First-principles data

* reaction Ni(Me-amd)2(g) + 4 NH3(g) → Ni(s) + 8 HCN(g) + 11 H2(g), Me-amd: N,N'-dimethylacetamidinate: rev-vdW-DF2 (remark: this method missed its lab check, putting depositions too far uphill) reaction energy without zero-point or thermal corrections 15.25 eV, reaction free energy at 200 °C with each gas at 1 bar 3.47 eV, reaction free energy at 300 °C with each gas at 1 bar 1.58 eV, reaction free energy at 400 °C with each gas at 1 bar -0.32 eV
* overall reaction W(CO)6(g) + 6 N2O(g) → W(s) + 6 CO2(g) + 6 N2(g): rev-vdW-DF2 (remark: this method missed its lab check, putting depositions too far uphill) reaction energy without zero-point or thermal corrections -15.86 eV, reaction free energy at 200 °C with each gas at 1 bar -19.11 eV, reaction free energy at 300 °C with each gas at 1 bar -19.75 eV, reaction free energy at 400 °C with each gas at 1 bar -20.38 eV
* the reaction Mo((CH3)3CN)2(N(CH3)2)2(g) + 5 SiHCl3(g) → MoSi2(s) + 3 SiCl4(g) + 2 CH3C(CH2)CH3(g) + 4 HCN(g) + 6 H2(g) + 3 HCl(g): r²SCAN+rVV10//rev-vdW-DF2 (remark: this method missed its lab check, putting depositions too far uphill) reaction energy without zero-point or thermal corrections 10.62 eV, reaction free energy at 200 °C with each gas at 1 bar 1.39 eV, reaction free energy at 300 °C with each gas at 1 bar -0.20 eV, reaction free energy at 400 °C with each gas at 1 bar -1.81 eV
* reaction MoCp2Cl2(g) + 6 HCHO(g) → Mo(s) + 5 C2H2(g) + 6 CO(g) + 5 H2(g) + 2 HCl(g): RPBE//rev-vdW-DF2 (remark: this method missed its lab check, putting depositions too far uphill) reaction energy without zero-point or thermal corrections 12.22 eV, reaction free energy at 200 °C with each gas at 1 bar 3.00 eV, reaction free energy at 300 °C with each gas at 1 bar 1.39 eV, reaction free energy at 400 °C with each gas at 1 bar -0.23 eV